{"compound": "NbO₅V", "space_group": "#62", "system": "point defect Mn(V), 1 out of 4", "method": "DFT (r2SCAN)", "remark": "doubtful", "substitution energy [eV]": 4.05}
{"compound": "Cd₂ORb₂Se₂", "space_group": "#12", "system": "(010) slab, 4.3 Å thin film", "method": "DFT-PBEsol", "electron affinity [eV]": 1.66}
{"compound": "cesium hexachlororuthenate(IV)", "space_group": "#225", "system": "point defect Rb(Cs), 1 out of 8", "method": "r2SCAN+rVV10", "cell spin magnetic moment [μ_B]": 8}
{"compound": "Ag₃InZn₃", "space_group": "#176", "system": "neutral point defect Zn(Ag), 28-atom simulation cell", "method": "DFT (r2SCAN)", "remark": "doubtful", "DOS near EF (about ±0.4 eV) [states/eV per atom]": 0.225}